First-principles data

rev-vdW-DF2 predicts that the band of the bend of OH bonded to Si (the higher in wavenumber of 2 such; one mode per cell) at the reacting site after the step Ge-O-H* + Hf(NMe2)4 → Ge-O-Hf(NMe2)3* + HNMe2 (earlier: GeCl4 binds at O-H and loses Cl as HCl, then H2O replaces the grafted group's Cl with OH, releasing HCl (three times)) on α-cristobalite SiO2(101) with 4.9 single silanols per nm² (1.6 nm² cell) (remark: such values missed their lab check in r2SCAN+rVV10; the product may have lower forms) has a ν̃_harm of 1099 cm⁻¹.
r2SCAN+rVV10 gives the band of the bend of NH bonded to Hf and Si (one mode per cell) at the reacting site before the step N-Hf(NH2)(NEtMe)2* + NH3 → N-Hf(NH2)2(NEtMe)* + HNEtMe (earlier: Hf(NEtMe)4 binds at N-H and loses NEtMe as HNEtMe, then NH3 replaces the grafted group's NEtMe with NH2, releasing HNEtMe) on β-Si3N4(0001) with 6.0 NH2 and 6.0 NH per nm² (1.5 nm² cell) (remark: such values missed their lab check in r2SCAN+rVV10) a ν̃_harm of 973 cm⁻¹.
r2SCAN+rVV10 predicts that a loss peak (mostly the Si-H stretch of SiH bonded to three Si) in the infrared difference spectrum (after less before, reacting groups only, field normal to the surface, 20 cm-1 line width) of the step SiH2Cl2(g) → SiH2Cl* + Cl* (at two neighbouring top atoms (bare Si and bare Si)) on H-terminated Si(111) (apart from the reaction site) (1.2 nm² cell) (remark: the product may have lower forms) has a ν̃_harm of 2147 cm⁻¹.